Computed values

[HSE] rutile TiO2, Pt atom occupying a Ti lattice site, charge +2, spin 1, about C1 symmetry, nucleus: Ti with 6 O at 1.81 to 2.14 Å, 2.14 Å from the atom with the most spin, mean of 2 alike (remark: not checked against measurements): ⁴⁷Ti quadrupolar coupling constant = -22.0 MHz, quadrupole asymmetry parameter = 0.77
[PBEsol on HSE06 geometries] tetragonal SrTiO3 (I4/mcm), Co on Ti's site, charge -2, spin 3/2, about Ci symmetry, nucleus: Ti with 6 O at 1.82 to 2.05 Å, 3.85 Å from the atom with the most spin, mean of 2 alike (remark: not checked against measurements; some of the distortion may be the host's own): ⁴⁷Ti quadrupolar coupling constant = -16.8 MHz
[DD-PBE0 on HSE06 geometries] ordered Hf0.5Zr0.5O2 (Pc, #7), H interstitial adjacent to a Ti atom occupying a Hf lattice site, polar orthorhombic phase, Hf and Zr in alternate (001) planes, charge -3, spin 1, about C1 symmetry, nucleus: Ti with 7 O at 2.18 to 2.42 Å, part of the defect and with the most spin (remark: not checked against measurements): ⁴⁷Ti quadrupolar coupling constant = -25.3 MHz
[PBEsol on HSE06 geometries] monoclinic ZrO2 (P21/c), Si on Zr's site next to Ti on Zr's site, charge +1, spin 1/2, about C1 symmetry, nucleus: Ti with 6 O at 1.81 to 2.29 Å, part of the defect, 4.85 Å from the atom with the most spin (remark: not checked against measurements; a lower, rearranged state exists): ⁴⁷Ti quadrupolar coupling constant = 32.2 MHz
[r2SCAN on HSE06 geometries] MgO, Ti atom occupying a Mg lattice site adjacent to a B atom occupying a Mg lattice site, charge -1, spin 1, about Cs symmetry, nucleus: Ti with 6 O at 2.08 to 2.28 Å and 1 B at 2.17 Å, part of the defect and with the most spin (remark: not checked against measurements): ⁴⁷Ti quadrupolar coupling constant = -37.4 MHz
[DD-PBE0 on HSE06 geometries] monoclinic HfO2 (P21/c), Ti on Hf's site next to interstitial O, charge +1, spin 1/2, about C1 symmetry, nucleus: Ti with 7 O at 1.88 to 2.28 Å, part of the defect, 2.96 Å from the atom with the most spin (remark: not checked against measurements): ⁴⁷Ti quadrupolar coupling constant = 10.7 MHz
[HSE] AlN, Ti atom occupying an Al lattice site, charge 0, spin 1/2, about Cs symmetry, nucleus: Ti with 4 N at 1.96 to 2.06 Å, part of the defect and with the most spin (remark: not checked against measurements): ⁴⁷Ti quadrupolar coupling constant = 41.4 MHz, quadrupole asymmetry parameter = 0.44